First-principles data

Q: What does PBEsol give for tetragonal La$_{2}$AsSe (space group No. 123)?
A: The elastic constant C13 is 20.29 GPa, the elastic constant C33 is 190.8 GPa, the elastic constant C44 is 25.04 GPa, the Poisson's ratio (Hill average) is 0.267, the longitudinal speed of sound in a polycrystal is 4.516 km/s and the transverse speed of sound in a polycrystal is 2.546 km/s.

Task: estimate the r2SCAN result for rhombohedral ZnAgPdCa (space group No. 160).
Answer: density of states within about 0.4 eV of the Fermi level 0.375 states/eV per atom

Task: estimate the r²SCAN+D3(BJ) result for a two-dimensional crystal of monoclinic Ga$_{2}$TeSe (space group No. 12) (3-layer).
Answer: hole mass (harmonic mean over directions) 2.391 m_e

Task: estimate the PET-OMAD-S (machine-learned potential) result for monoclinic Zn$_{3}$Cd$_{3}$S$_{4}$Se$_{2}$ (100) (space group No. 5) (6.0 Å slab).
Answer: surface energy 0.42 J/m²

Task: estimate the HSE06 result for the (100) surface of Mg2SnSiP4 (space group I-4) (11.6 Å film).
Answer: calculated band gap 1.62 eV

Q: What does PBEsol give for orthorhombic AlIn$_{5}$ (space group No. 65) (remark: doubtful)?
A: The density of states within about 0.4 eV of the Fermi level is 0.472 states/eV per atom.

Task: estimate the HSE06 result for orthorhombic LiNa$_{4}$I$_{5}$ (space group No. 71).
Answer: lattice constant a 4.498 Å, lattice constant b 6.423 Å, lattice constant c 22.65 Å, density 3.723 g/cm³, mean distance to the nearest neighbour 3.158 Å and shortest distance between two atoms 3.071 Å

Task: estimate the HSE06 result for a (110) surface slab of Pb$_{3}$S$_{2}$I$_{2}$ (≈12-Å-thick layer, indices in the ordered crystal's lattice basis).
Answer: calculated smallest direct gap 2.355 eV

Q: What does r2SCAN give for tetragonal AlRu$_{4}$Ti$_{3}$ (100) (space group No. 139) (10.7 Å slab)?
A: The work function is 4.55 eV.

Q: What does r2SCAN give for orthorhombic Mg$_{2}$GeO$_{4}$ (010) (space group No. 55) (13.5 Å slab) (remark: doubtful: the reference from which the result counts may be unsound)?
A: The surface energy is 1.42 J/m².

Task: estimate the TPSS result for BaGa4O7 (space group P63/m).
Answer: calculated band gap 3.37 eV

Task: estimate the rev-vdW-DF2 result for cubic AgPdZrMg (space group No. 216).
Answer: density of states within about 0.4 eV of the Fermi level 0.684 states/eV per atom